Within rSCAN, Hf₃Sn (Pm3̄m, cubic) (in the unit cell of Ti₃Sn) is found to have an electronic DOS in a window of about ±0.2 eV centered on the Fermi energy of 0.833 states/eV per atom and an average Fermi velocity of 3.947 10⁵ m/s.
TiPH (F4̄3m, cubic) was studied in BLYP, where its electronic DOS in a window of about ±0.2 eV centered on the Fermi energy equals 0.712 states/eV per atom and its average Fermi velocity equals 2.200 10⁵ m/s.